First-principles data

compound & system & functional & remark & result \\
\hline
Si-terminated hexagonal MoSi$_{2}$(10$\bar{1}$1) with one Mo atom 4.6 Å below the surface replaced by Br & structural relaxation displaces bromine from the site & r²SCAN+rVV10 on rescaled rev-vdW-DF2 geometries & the same calculation in rev-vdW-DF2 missed its lab check on pure metals; a host atom moved far off its site & incorporation energy of Br in place of Mo (Br supplied by gaseous HBr minus ½ H$_{2}$, displaced atom going to crystalline Mo) 6.51 eV \\
O₂Si≡Si• centre near the SiO$_{2}$/Si(111) interface & 1.4 Å into the amorphous SiO2 from interface 1, total charge 0, reaction: Si• + H2 → Si-H + H & RPBE & one path at one site in one model; an end point may not be fully relaxed; the same calculation in HSE06 missed its lab check & reaction energy referenced to isolated reactants, with the products fully separated 0.95 eV \\